* the reaction cyclo[CH(CH2CH3)CH2CH2CH2CH2]* → cyclo[C(CH2CH3)CH2CH2CH2CH2]* + H* on Ru(10-15): rev-vdW-DF2 (remark: this method missed its lab check) transition-state energy relative to the adsorbed reactant 0.42 eV, Ea,app (from the gas-phase reactant) -0.64 eV